Task: estimate the r2SCAN+D3(BJ) result for triclinic C8H12N4 [P-1] (P = 0.5 GPa).
Answer: maximum first-shell bond length around carbon 1.530 Å and relative change in volume ΔV/V_0 -4.568 %

Task: estimate the r2SCAN+D3(BJ) result for monoclinic C2H2N6O4 [P21/c] (P = 3 GPa).
Answer: maximum first-shell bond length around carbon 1.434 Å and relative change in volume ΔV/V_0 -11.82 %

Task: estimate the DFT (r2SCAN) result for monoclinic Zr6CN4O [C2] (+3% equibiaxial strain in (001)).
Answer: maximum first-shell bond length around carbon 2.318 Å and (001) out-of-plane strain -2.142 %

Task: estimate the DFT (r2SCAN) result for Zr2Ti2MoC4 [Cm] (-1.5% biaxial strain in the (001) plane).
Answer: maximum first-shell bond length around carbon 2.340 Å and (001) out-of-plane strain 0.728 %

Q: What does HSE06+D3 give for triclinic C9H6AuClN3PS3 [P-1] (P = 2 GPa)?
A: The maximum first-shell bond length around carbon is 1.311 Å and the relative change in volume ΔV/V_0 is -12.56 %.

Task: estimate the r2SCAN+D3(BJ) result for monoclinic C2H2Cl4 [P21/c] (P = 1 GPa).
Answer: maximum first-shell bond length around carbon 1.088 Å and relative change in volume ΔV/V_0 -7.543 %

Q: What does r2SCAN+D3(BJ) give for CBr4 phase II (P = 8 GPa)?
A: The maximum first-shell bond length around carbon is 1.938 Å and the relative change in volume ΔV/V_0 is -27.86 %.

Task: estimate the r2SCAN+D3(BJ) result for C8H7BrO2 [P-1].
Answer: maximum first-shell bond length around carbon 1.465 Å

Task: estimate the DFT (r2SCAN) result for orthorhombic Si5GeC4 [Imm2] (uniaxial strain ε = +1% along [100]).
Answer: maximum first-shell bond length around carbon 1.950 Å and mean transverse normal strain -0.160 %

Task: estimate the r2SCAN+D3(BJ) result for triclinic C14H16Cu2N8S4 [P-1] (P = 1 GPa).
Answer: maximum first-shell bond length around carbon 1.437 Å and relative change in volume ΔV/V_0 -5.718 %

Task: estimate the HSE06+D3 result for CBr3F3Ge [C2/m] (at 1 GPa).
Answer: maximum first-shell bond length around carbon 1.349 Å and relative change in volume ΔV/V_0 -11.99 %

Q: What does HSE06+D3 give for monoclinic C3H5AuClN [P21/m] (P = 8 GPa)?
A: The maximum first-shell bond length around carbon is 1.150 Å and the relative change in volume ΔV/V_0 is -27.88 %.